DFT results

formula  system  theory  remark  result
AbA–BcB stacking of bilayer WSSe with its Se-W-S sheets in Se-to-Se contact  under a vertical pressure of 8 GPa, sites lettered from the bottom, anions in capitals  rev-vdW-DF2  not checked against measurements  vacuum-aligned VBM (upper-side vacuum) -5.618 eV; E_CBM − E_vac (top side) -4.500 eV
an NbOI2-type monolayer of TaOI2  relaxed from a polar start  DFT-r2SCAN  not checked against measurements; it has no polar well  vacuum-aligned VBM (upper-side vacuum) -5.272 eV; E_CBM − E_vac (top side) -4.040 eV
single quintuple layer of GaInTe₃ in the α-In₂Se₃ type with Te-Ga-Te-In-Te atomic sheets from the bottom  relaxed from a polar start, fourfold metal below and sixfold above  PBEsol with spin-orbit coupling  not checked against measurements; rough, as the gap is nearly or fully closed  absolute Γ-point VBM position (referenced to the vacuum above) -5.097 eV; E_CBM at Γ w.r.t. the vacuum above the top surface -5.041 eV
monolayer α-In₂Se₃-type Al₂SeTe₂ whose planes run Te, Al, Se, Al, Te from the bottom  relaxed from a polar start, fourfold metal below and sixfold above  DFT (LDA)  not checked against measurements  vacuum-aligned VBM (upper-side vacuum) -5.725 eV; E_CBM − E_vac (top side) -4.746 eV
monolayer SnSSe on monolayer ZrSe₂, Se-Sn-S from the bottom, in AbC BcA stacking  sites lettered from the bottom, anions in capitals, strained to a common lattice  DFT (LDA)  not checked against measurements; rough, as the gap is nearly or fully closed  vacuum-aligned VBM (upper-side vacuum) -6.032 eV; E_CBM − E_vac (top side) -5.919 eV
a 6-layer stack of BN in Ab Bc Ab Bc Ca Ab stacking  sites lettered from the bottom, anions in capitals  rev-vdW-DF2  not checked against measurements  vacuum-aligned VBM (upper-side vacuum) -5.621 eV; E_CBM − E_vac (top side) -1.599 eV
a bilayer of GaSe-type Ga2SeTe (Se-Ga-Ga-Te from the bottom) on GaSe-type Ga2SeTe (Te-Ga-Ga-Se from the bottom) in AbbA CbbC stacking  sites lettered from the bottom, anions in capitals  optB86b-vdW  not checked against measurements  vacuum-aligned VBM (upper-side vacuum) -5.092 eV; E_CBM − E_vac (top side) -4.165 eV
ZrSSe (S-Zr-Se from the bottom) on HfSe₂ bilayer in AbC AbC stacking  sites lettered from the bottom, anions in capitals, strained to a common lattice  DFT (LDA)  not checked against measurements; rough, as the gap is nearly or fully closed  vacuum-aligned VBM (upper-side vacuum) -5.635 eV; E_CBM − E_vac (top side) -5.493 eV
an NbOI2-type monolayer of TaOClBr (Cl above, Br below)  relaxed from a polar start  DFT (LDA)  not checked against measurements; it has no polar well  vacuum-aligned VBM (upper-side vacuum) -5.886 eV; E_CBM − E_vac (top side) -5.080 eV
bilayer of SnSSe (Se-Sn-S from the bottom) on SnSSe (S-Sn-Se from the bottom) in AbC AbC stacking  sites lettered from the bottom, anions in capitals  DFT (LDA)  not checked against measurements  vacuum-aligned VBM (upper-side vacuum) -6.362 eV; E_CBM − E_vac (top side) -5.631 eV
bilayer of GaSe-type Ga2SSe (Se-Ga-Ga-S from the bottom) on SnS2 in AbC AccA stacking  sites lettered from the bottom, anions in capitals, strained to a common lattice  HSE06 on r2SCAN+rVV10 geometries  not checked against measurements  VBM relative to the vacuum level above (at 0.24 of the way from Γ to K) -6.586 eV; fraction of the VBM state localized on layer 1 from the bottom 7 %; fraction of the VBM state localized on layer 2 from the bottom 93 %; conduction band edge at M with respect to the vacuum level above the slab -5.124 eV; layer-resolved CBM weight (layer 1, numbered bottom to top) 98 %; layer-resolved CBM weight (layer 2, numbered bottom to top) 2 %
single layer SnSiS₂ of SnS type (upper: Si and S, lower: Sn and S)  relaxed from a polar start  PBEsol with spin-orbit coupling  not checked against measurements; another form is lower than the polar one  valence band edge with respect to the vacuum above, at 0.78 of the distance from Γ to X -5.345 eV; CBM at 0.91 of Γ→Y vs. vacuum (top surface) -4.621 eV
AbbA–BaaB-stacked antiparallel homobilayer of GaSe-type InTe  sites lettered from the bottom, anions in capitals  HSE06 on r2SCAN+rVV10 geometries  not checked against measurements  VBM relative to the vacuum level above (at 0.12 of the way from Γ to K) -5.509 eV; fraction of the VBM state localized on layer 1 from the bottom 50 %; fraction of the VBM state localized on layer 2 from the bottom 50 %; conduction band edge at M with respect to the vacuum level above the slab -3.814 eV; layer-resolved CBM weight (layer 1, numbered bottom to top) 50 %; layer-resolved CBM weight (layer 2, numbered bottom to top) 50 %
bilayer of GaSe-type Ga2SSe (S-Ga-Ga-Se from the bottom) on H-MoTe2 in AbA CaaC stacking  sites lettered from the bottom, anions in capitals, strained to a common lattice  DFT (LDA)  not checked against measurements  vacuum-aligned VBM (upper-side vacuum) -4.969 eV; E_CBM − E_vac (top side) -3.922 eV
bilayer of GaSe-type GaInS2 (S-Ga-In-S from the bottom) on SnS2 in AbC AccA stacking  sites lettered from the bottom, anions in capitals, strained to a common lattice  rev-vdW-DF2  not checked against measurements  vacuum-aligned VBM (upper-side vacuum) -6.682 eV; E_CBM − E_vac (top side) -5.774 eV
AlGaSe₂Te monolayer of the α-In₂Se₃ structure type, stacked Se-Al-Te-Ga-Se upward from the bottom  the polar form is the one with its fourfold metal below, in the reversed form with its fourfold metal above, on the polar form's lattice  r2SCAN+rVV10  not checked against measurements; the polar form is unstable  absolute Γ-point VBM position (referenced to the vacuum above) -4.382 eV; E_CBM at Γ w.r.t. the vacuum above the top surface -3.994 eV